Simulation summary

At the r²SCAN+U level, Fe4Pt3O12 in P63/mmc shows a largest atomic moment of 3.75 μB, a magnetisation of 0.00 T and a lead of parallel spins over the best other order of -242 meV per magnetic atom.
At the r²SCAN+rVV10 level, Al8Pd2NiCoFe4 in P4/mmm shows a largest atomic moment of 2.35 μB, a magnetisation of 0.13 T and a size of the spin polarisation at Fermi level of 7 %.